DFT results

When orthorhombic K2Al2Si3O10 (space group Fdd2) is calculated with HSE, the calculated band gap is 6.41 eV.
When orthorhombic KTaMoO6 (space group Cmm2) is calculated with r2SCAN with independent particles and G0W0's gap, at long wavelengths, the long-wave birefringence by independent particles is 0.042 and the long-wave refractive index by independent particles is 2.17.